First-principles data

- film of trigonal Sm2O2S(01-11) on rhombohedral LaCuO2(01-12): r2SCAN+rVV10 with HSE06 band edges (remark: 4f levels left out) valence band lineup (film measured from the substrate) 0.211 eV, conduction band lineup (film measured from the substrate) 0.327 eV
- film of orthorhombic ScAlN2(100) [wurtzite (11-20)] on orthorhombic Mg2SiO4(100): r2SCAN+rVV10 with HSE06 band edges valence band lineup (film measured from the substrate) 3.33 eV, conduction band lineup (film measured from the substrate) 0.755 eV
- film of orthorhombic SnS(100) on trigonal MgBr2(0001): r2SCAN+rVV10 with HSE06 band edges valence band lineup (film measured from the substrate) 3.35 eV, conduction band lineup (film measured from the substrate) -0.879 eV
- film of orthorhombic CoAsS(100) on hexagonal MoSe2(0001), lattice match 2: r2SCAN+rVV10 with HSE06 band edges valence band lineup (film measured from the substrate) -0.597 eV, conduction band lineup (film measured from the substrate) -0.214 eV
- film of tetragonal KN3(100) on hexagonal MoTe2(0001): r2SCAN+rVV10 with HSE06 band edges valence band lineup (film measured from the substrate) -1.16 eV, conduction band lineup (film measured from the substrate) 3.15 eV
- film of tetragonal ZnCN2(110) on rhombohedral Ba2BiSbO6(10-14): r2SCAN+rVV10 with HSE06 band edges valence band lineup (film measured from the substrate) -1.28 eV, conduction band lineup (film measured from the substrate) 0.939 eV
- film of tetragonal Ga2AsP(100) [zincblende (110)] on cubic PbS(100): r2SCAN+rVV10 with HSE06 band edges valence band lineup (film measured from the substrate) 0.0851 eV, conduction band lineup (film measured from the substrate) 1.40 eV
- film of cubic AlP(110) on tetragonal MgSiAs2(100): r2SCAN+rVV10 with HSE06 band edges valence band lineup (film measured from the substrate) -0.266 eV, conduction band lineup (film measured from the substrate) 0.242 eV
- film of cubic CaSe(100) on monoclinic Ga2O3(100): r2SCAN+rVV10 with HSE06 band edges valence band lineup (film measured from the substrate) 3.22 eV, conduction band lineup (film measured from the substrate) 1.90 eV
- film of orthorhombic Cs2Se3(110) on orthorhombic Ag3PSe4(010): r2SCAN+rVV10 with HSE06 band edges valence band lineup (film measured from the substrate) 0.706 eV, conduction band lineup (film measured from the substrate) 1.02 eV
- film of hexagonal MoTe2(0001) on orthorhombic ThS2(001), lattice match 2: r2SCAN+rVV10 with HSE06 band edges valence band lineup (film measured from the substrate) -0.0800 eV, conduction band lineup (film measured from the substrate) -0.519 eV
- film of cubic BeS(110) on cubic Cu2O(110): r2SCAN+rVV10 with HSE06 band edges valence band lineup (film measured from the substrate) -1.68 eV, conduction band lineup (film measured from the substrate) 0.443 eV
- film of cubic Si(111) on trigonal CaZn2P2(0001): r2SCAN+rVV10 with HSE06 band edges valence band lineup (film measured from the substrate) -0.365 eV, conduction band lineup (film measured from the substrate) -0.746 eV
- film of cubic AgBr(100) on hexagonal MoSe2(0001): r2SCAN+rVV10 with HSE06 band edges valence band lineup (film measured from the substrate) -0.305 eV, conduction band lineup (film measured from the substrate) 0.238 eV
- film of tetragonal TlInSe2(100) on cubic InP(111)B: r2SCAN+rVV10 with HSE06 band edges valence band lineup (film measured from the substrate) -0.0239 eV, conduction band lineup (film measured from the substrate) -0.457 eV
- P63/mmc MnTe(0001) on F-43m BeTe(111)B: r2SCAN+rVV10 with HSE06 band edges valence band lineup (film measured from the substrate) -0.803 eV, conduction band lineup (film measured from the substrate) -2.12 eV
- film of orthorhombic OsAs2(101) on cubic AlSb(100): r2SCAN+rVV10 with HSE06 band edges valence band lineup (film measured from the substrate) -0.0558 eV, conduction band lineup (film measured from the substrate) -0.356 eV
- film of monoclinic Zn3Mo2O9(001) on monoclinic AlNbO4(20-1): r2SCAN+rVV10 with HSE06 band edges valence band lineup (film measured from the substrate) -0.649 eV, conduction band lineup (film measured from the substrate) -1.36 eV
- film of tetragonal BaTiO3(100) on cubic SrTiO3(110), lattice match 4: r2SCAN+rVV10 with HSE06 band edges valence band lineup (film measured from the substrate) 0.257 eV, conduction band lineup (film measured from the substrate) 0.206 eV [measured: the interface of SrTiO3 with BaTiO3: valence band offset = 0 eV (in size)]
- P-4m2 Ga2AsP(100) [zincblende (110)] on C2/m Al2O3(100): r2SCAN+rVV10 with HSE06 band edges valence band lineup (film measured from the substrate) 2.78 eV, conduction band lineup (film measured from the substrate) -2.10 eV
- film of tetragonal RbAgO(100) on cubic Si(111), lattice match 2: r2SCAN+rVV10 with HSE06 band edges valence band lineup (film measured from the substrate) -0.606 eV, conduction band lineup (film measured from the substrate) 1.16 eV
- P-62m NaO(0001) on Imma MgB7(001): r2SCAN+rVV10 with HSE06 band edges valence band lineup (film measured from the substrate) -1.49 eV, conduction band lineup (film measured from the substrate) 0.336 eV
- film of cubic Ar(100) on orthorhombic SrBi2Ta2O9(100): r2SCAN+rVV10 with HSE06 band edges valence band lineup (film measured from the substrate) -2.63 eV, conduction band lineup (film measured from the substrate) 4.05 eV
- film of cubic CdTe(111)B on rhombohedral RhF3(0001): r2SCAN+rVV10 with HSE06 band edges valence band lineup (film measured from the substrate) 1.19 eV, conduction band lineup (film measured from the substrate) -0.721 eV